DFT results

compound & symmetry & case & theory & remark & orientationally averaged effective hole mass (harmonic average) [m₀] \\
\hline
MgZn5O6 & R3 & - & PBEsol+D3(BJ) & - & 0.604 \\
willemite-II silicon nitride & I-43d & -1.5% [001] uniaxial strain & GGA-PBE & doubtful & 1.361 \\
orthorhombic Ga2Al3P2As3 & Imm2 & - & GGA-PBEsol & - & 0.220 \\
rhombohedral InGa2P3 & R3 & - & mBJ & - & 0.343 \\
ZnSnO2 & Imma & - & PBE+D3(BJ) & - & 1.005 \\
cubic cesium strontium fluoride & Pm-3m & - & RPBE+D3 & doubtful & 1.632 \\
ScTaCl8 & P2 & +4.5% shear strain between [010] and [100] & GGA-PBE & doubtful & 2.171 \\
trigonal Sc4AlBN6 & P3m1 & in the Ga4AlBN6 lattice & r²SCAN & - & 1.499 \\
tetragonal B2TaNbO8 & I-4m2 & +2% [110] uniaxial strain & GGA-PBEsol & - & 1.751 \\
tetragonal Sr2CaTi3O9 & P4/mmm & at 3 GPa & LAK & doubtful & 1.156 \\
Al4P3As & Amm2 & on the lattice of Ga4P3As & r²SCAN & - & 0.331 \\
trigonal Ba2SrTi3O9 & P3m1 & - & GGA-PBE & - & 1.419 \\